Computed values

| crystal | space group | case | functional | remark | 1/(e·abs(mean R_H)) at 295 K [×10²² cm⁻³] | Hall-effect mobility at 295 K per nm of carrier mean free path [cm2/V·s] |
|---|---|---|---|---|---|---|
| Nb₄B₃C₂ | No. 63 | r²SCAN geometry, c < a < b setting | r2SCAN with spin–orbit coupling + Boltzmann transport with a constant mean free path | the same calculation in r2SCAN missed its lab check; so anisotropic that a polycrystal's value can lie far from the mean | 1.22 | 2.39 |